Computed values

| formula | symmetry | method | bulk modulus K [GPa] |
|---|---|---|---|
| HfTiMoN3 | P3m1, no. 156 | PET-OMAD-S (machine-learned potential) | 253 |
| ordered Sn0.2Si0.3Ge0.5 | Imm2, no. 44 | SevenNet-0 (machine-learned potential) | 54 |
| AlBNSb | P-6m2, no. 187 | PBE+D3(BJ) | 70 |
| ordered HgSe0.25Te0.75 | R3m, no. 160 | PET-OMAD-S (machine-learned potential) | 43 |
| Al7P3Sb4 | R3m, no. 160 | PET-MAD-S 1.6+D3(BJ) (machine-learned potential) | 63 |
| Na2SiO3 | Cmc21, no. 36 | PBE | 61 |
| ScAl3O6 | R-3, no. 148 | PBEsol | 180 |
| Ta3WMo3 | R3m, no. 160 | PET-OMat-S (machine-learned potential) | 234 |
| ordered Ge0.5Si0.5O2 | F-43m, no. 216 | PBEsol | 132 |
| ordered CdS0.75Te0.25 | Cm, no. 8 | Stillinger-Weber (force field) | 56 |
| fcc Ac | - | optB86b-vdW | 26 |
| La2GaAlO6 | P4/mmm, no. 123 | PET-OMat-S (machine-learned potential) | 183 |